Calculations on PdPtZn6 (P4/mmm) with r2SCAN yield an unscreened free-electron (Drude) plasma energy of 8.15 eV, a minimum unscreened ħω_p over polarizations of 8.06 eV, a lowest bulk plasmon energy of 14.28 eV, a plasmonic quality factor −ε1/ε2 at 633 nm of 1.5, a solar absorptance of an opaque sample of 22 % and a visible light transmittance of a 10 nm film of 39 %. With r²SCAN+rVV10, we obtain for lanthanum iridium sulfide (La6IrS5) (C2/m) an unscreened free-electron (Drude) plasma energy of 2.00 eV, a minimum unscreened ħω_p over polarizations of 1.88 eV, a lowest bulk plasmon energy of 11.97 eV, a plasmonic quality factor −ε1/ε2 at 633 nm of 0.06, a solar absorptance of an opaque sample of 56 % and a visible light transmittance of a 10 nm film of 73 %. Calculations on gadolinium osmium aluminum germanide (Gd3OsAl3Ge2) (P-62m) with r2SCAN yield an unscreened free-electron (Drude) plasma energy of 2.18 eV, a lowest bulk plasmon energy of 15.30 eV, a solar absorptance of an opaque sample of 53 %, a visible light transmittance of a 10 nm film of 24 %, a width of the hyperbolic region of 0.00 eV and a mean interband ε″ (800–2500 nm) of 14. Calculations on tungsten telluride (W3Te4) (R-3) with r²SCAN+rVV10 yield an unscreened free-electron (Drude) plasma energy of 1.08 eV, a minimum unscreened ħω_p over polarizations of 0.81 eV, a solar absorptance of an opaque sample of 61 %, a visible light transmittance of a 10 nm film of 36 % and a mean interband ε″ (800–2500 nm) of 16. Calculations on intermetallic Pr2Ga (Pnma) with r2SCAN yield an unscreened free-electron (Drude) plasma energy of 2.33 eV, a minimum unscreened ħω_p over polarizations of 1.97 eV, a lowest bulk plasmon energy of 12.31 eV, a solar absorptance of an opaque sample of 41 %, a visible light transmittance of a 10 nm film of 20 % and a width of the hyperbolic region of 0.00 eV. With r2SCAN, we obtain for intermetallic SrNi2Sn2 (P4/nmm) an unscreened free-electron (Drude) plasma energy of 4.45 eV, a minimum unscreened ħω_p over polarizations of 3.22 eV, a lowest bulk plasmon energy of 12.59 eV, a plasmonic quality factor −ε1/ε2 at 633 nm of 0.63, a solar absorptance of an opaque sample of 39 % and a visible light transmittance of a 10 nm film of 44 %. Calculations on Ca2PdZn (P21/m) with r2SCAN yield an unscreened free-electron (Drude) plasma energy of 4.46 eV, a minimum unscreened ħω_p over polarizations of 3.45 eV, a lowest bulk plasmon energy of 8.61 eV, a plasmonic quality factor −ε1/ε2 at 633 nm of 0.70, a solar absorptance of an opaque sample of 34 % and a visible light transmittance of a 10 nm film of 41 %. Calculations on intermetallic Mo2Ni5Ir2 (P-1) with r2SCAN yield an unscreened free-electron (Drude) plasma energy of 3.20 eV, a minimum unscreened ħω_p over polarizations of 2.95 eV, a plasmonic quality factor −ε1/ε2 at 633 nm of 0.03, a solar absorptance of an opaque sample of 32 %, a visible light transmittance of a 10 nm film of 10 % and a width of the hyperbolic region of 0.00 eV. Calculations on V2MnCoIr2Ga2 (P-4m2) with r2SCAN yield an unscreened free-electron (Drude) plasma energy of 3.14 eV, a minimum unscreened ħω_p over polarizations of 2.95 eV, a lowest bulk plasmon energy of 19.72 eV, a solar absorptance of an opaque sample of 47 %, a visible light transmittance of a 10 nm film of 20 % and a width of the hyperbolic region of 0.00 eV. Calculations on intermetallic Ac2IrHg (R-3m) with r2SCAN yield an unscreened free-electron (Drude) plasma energy of 3.72 eV, a lowest bulk plasmon energy of 11.10 eV, a plasmonic quality factor −ε1/ε2 at 633 nm of 0.35, a solar absorptance of an opaque sample of 40 %, a visible light transmittance of a 10 nm film of 29 % and a width of the hyperbolic region of 0.00 eV. With r2SCAN, we obtain for dichromium boride (Pnma) an unscreened free-electron (Drude) plasma energy of 3.01 eV, a minimum unscreened ħω_p over polarizations of 2.36 eV, a lowest bulk plasmon energy of 23.34 eV, a solar absorptance of an opaque sample of 41 %, a visible light transmittance of a 10 nm film of 18 % and a width of the hyperbolic region of 0.00 eV. With r2SCAN, we obtain for intermetallic Ni2AuAl3 (P4/mmm) an unscreened free-electron (Drude) plasma energy of 7.06 eV, a minimum unscreened ħω_p over polarizations of 6.93 eV, a lowest bulk plasmon energy of 17.49 eV, a plasmonic quality factor −ε1/ε2 at 633 nm of 0.19, a solar absorptance of an opaque sample of 35 % and a visible light transmittance of a 10 nm film of 23 %. With r2SCAN, we obtain for barium zinc fluoride (BaZn2F7) (Cmmm) an unscreened free-electron (Drude) plasma energy of 1.61 eV, a minimum unscreened ħω_p over polarizations of 0.48 eV, a lowest bulk plasmon energy of 1.61 eV, a transparency window width above the plasmon energy of 6.70 eV, a solar absorptance of an opaque sample of 79 % and a visible light transmittance of a 10 nm film of 94 %. Calculations on intermetallic Mg6PtCu2 (Immm) with r2SCAN yield an unscreened free-electron (Drude) plasma energy of 4.90 eV, a minimum unscreened ħω_p over polarizations of 4.57 eV, a lowest bulk plasmon energy of 10.91 eV, a plasmonic quality factor −ε1/ε2 at 633 nm of 1.5, a solar absorptance of an opaque sample of 21 % and a visible light transmittance of a 10 nm film of 28 %. With r2SCAN, we obtain for intermetallic YPdSn3 (I4mm) an unscreened free-electron (Drude) plasma energy of 4.04 eV, a minimum unscreened ħω_p over polarizations of 2.50 eV, a lowest bulk plasmon energy of 12.92 eV, a plasmonic quality factor −ε1/ε2 at 633 nm of 0.07, a solar absorptance of an opaque sample of 37 % and a visible light transmittance of a 10 nm film of 15 %. With r2SCAN, we obtain for intermetallic W2Rh5Pt5 (C2/m) an unscreened free-electron (Drude) plasma energy of 3.41 eV, a minimum unscreened ħω_p over polarizations of 2.99 eV, a plasmonic quality factor −ε1/ε2 at 633 nm of 0.17, a solar absorptance of an opaque sample of 29 %, a visible light transmittance of a 10 nm film of 8 % and a width of the hyperbolic region of 0.00 eV. With r2SCAN, we obtain for ordered BaPd3Sn0.5Ge0.5 (C2/m) an unscreened free-electron (Drude) plasma energy of 3.39 eV, a minimum unscreened ħω_p over polarizations of 3.32 eV, a lowest bulk plasmon energy of 10.21 eV, a solar absorptance of an opaque sample of 47 %, a visible light transmittance of a 10 nm film of 27 % and a width of the hyperbolic region of 0.00 eV. With r2SCAN, we obtain for titanium chromium boride (TiCr2B2) (I4/mmm) an unscreened free-electron (Drude) plasma energy of 4.82 eV, a minimum unscreened ħω_p over polarizations of 4.47 eV, a lowest bulk plasmon energy of 21.89 eV, a solar absorptance of an opaque sample of 39 %, a visible light transmittance of a 10 nm film of 15 % and a width of the hyperbolic region of 0.00 eV. Calculations on Cu2ZnAl (P4/mmm) with r2SCAN yield an unscreened free-electron (Drude) plasma energy of 8.15 eV, a lowest bulk plasmon energy of 15.61 eV, a solar absorptance of an opaque sample of 30 %, a visible light transmittance of a 10 nm film of 15 %, a width of the hyperbolic region of 0.00 eV and a mean interband ε″ (800–2500 nm) of 8.7. With r²SCAN+rVV10, we obtain for lanthanum gallium antimonide (La2GaSb) (Cmcm) an unscreened free-electron (Drude) plasma energy of 2.02 eV, a minimum unscreened ħω_p over polarizations of 0.76 eV, a lowest bulk plasmon energy of 13.05 eV, a solar absorptance of an opaque sample of 58 %, a visible light transmittance of a 10 nm film of 32 % and a width of the hyperbolic region of 0.07 eV. With r2SCAN, we obtain for silver titanium sulfide (AgTiS2) (R-3m) an unscreened free-electron (Drude) plasma energy of 3.64 eV, a lowest bulk plasmon energy of 18.29 eV, an interband transition threshold of 0.35 eV, a solar absorptance of an opaque sample of 63 %, a visible light transmittance of a 10 nm film of 58 % and a width of the hyperbolic region of 0.00 eV. Calculations on ordered CaGe0.5Si0.5 (Amm2) with r2SCAN yield an unscreened free-electron (Drude) plasma energy of 2.74 eV, a minimum unscreened ħω_p over polarizations of 1.97 eV, a lowest bulk plasmon energy of 13.10 eV, a solar absorptance of an opaque sample of 63 %, a visible light transmittance of a 10 nm film of 32 % and a width of the hyperbolic region of 0.03 eV. With r2SCAN, we obtain for yttrium rhodium gallium germanide (Y3RhGa3Ge2) (P-62m) an unscreened free-electron (Drude) plasma energy of 2.92 eV, a minimum unscreened ħω_p over polarizations of 2.75 eV, a lowest bulk plasmon energy of 14.94 eV, a solar absorptance of an opaque sample of 49 %, a visible light transmittance of a 10 nm film of 20 % and a width of the hyperbolic region of 0.00 eV. With r2SCAN, we obtain for Ag3Ga2Al (Pmmn) an unscreened free-electron (Drude) plasma energy of 6.33 eV, a minimum unscreened ħω_p over polarizations of 5.69 eV, a lowest bulk plasmon energy of 10.96 eV, a plasmonic quality factor −ε1/ε2 at 633 nm of 0.94, a solar absorptance of an opaque sample of 23 % and a visible light transmittance of a 10 nm film of 16 %.